DFT results

1. amorphous SiO2 with 4.1 OH per nm², reaction O-H* + O-Sn(OMe)3* → (O)2Sn(OMe)2* + MeOH (later ligand exchange; following O-H* + Sn(OMe)4 → O-Sn(OMe)3* + MeOH; the grafted Sn is bonded to one O and one OH of the surface), 1.45 nm² cell: r2SCAN+rVV10 (remark: this method missed its lab check on barriers; one patch of a glass that a learned potential made) barrier height ΔE‡ 0.51 eV, reverse activation barrier E$_a$,r with respect to the adsorbed products 0.61 eV, overall energy barrier including desorption (largest rise from any state to a subsequent one) 0.92 eV
2. Ge(100)-(2×1), with one Br on each dimer atom, etch step (*Ge)2GeBr2 → the surface without it + GeBr2(g) (GeBr2 leaving; once the site has reacted with 1 Br2), 1.28 nm² cell: rev-vdW-DF2//r2SCAN+rVV10 (remark: r2SCAN+rVV10 missed its lab check on barriers; a lower path may exist; includes the strain of a crowded layer; one ligand starts as a bridge to another atom; other bonds change too) forward barrier height ΔE‡ 0.51 eV, reverse activation barrier with respect to the adsorbed final state 0.77 eV, overall energy barrier (largest increase from any state to a subsequent one, including desorption) 0.51 eV